Simulation summary

* monoclinic HfO2 (P21/c), Ca on Hf's site next to W on Hf's site, charge +1, spin 1/2, about C1 symmetry, nucleus: Hf with 7 O at 2.05 to 2.26 Å, 3.78 Å from the atom with the most spin: HSE06 (remark: this charge is never the stable one; the isotropic part lacks core polarization) ¹⁷⁷Hf Fermi contact hyperfine interaction -3.10 MHz, axial part (A∥ − A_iso)/2 of the ¹⁷⁷Hf hyperfine tensor 0.05 MHz